Calculated properties

monoclinic zirconia, Ge-Ta pair (GeZr–TaZr), charge 0, spin 1/2, about C1 symmetry, nucleus: Zr with 7 O at 2.05 to 2.28 Å, 3.65 Å from the atom with the most spin | DD-PBE0 on HSE06 geometries (remark: hardly checked against measurements for such a metal; this charge is never the stable one; the isotropic part is numerically unsure by about 3 MHz; the isotropic part lacks core polarization) | isotropic ⁹¹Zr hyperfine coupling a: -6.97 MHz
HfZrO$_4$ (HZO) (space group Pc), Y-H pair (Y$_\text{Hf}$–H$_\text{i}$), polar orthorhombic phase, Hf and Zr in alternate (001) planes, charge +1, spin 1/2, about C1 symmetry, nucleus: Zr with 7 O at 2.06 to 2.24 Å, 2.16 Å from the atom with the most spin | PBEsol on HSE06 geometries (remark: the isotropic part is numerically unsure by about 3 MHz; the isotropic part lacks core polarization) | isotropic ⁹¹Zr hyperfine coupling a: 9.17 MHz